D03-ordered Fe3Be by r²SCAN -> max. atomic moment 2.81 μB, Js 2.04 T, magnitude of the spin polarization at the Fermi level 49 %, FM stabilisation energy against the most favourable competing order 119.3 meV per magnetic atom
Y2BC2 in No. 139 by r²SCAN -> 300 K resistivity of 8-nm-wide square nanowires calculated with the r²SCAN functional 22.4 micro-ohm cm